Within SG4, InYSe2 (C2/c) is found to have a N(E) within ~0.2 eV of EF of 0.347 states/eV per atom.

Ba2MgWO6 (P4/mmm) (P4/mmm order with 33% unlike pairs) was studied in r²SCAN, where its calculated density equals 7.035 g/cm3 and its nearest-neighbor distance averaged over all atoms equals 2.100 Å.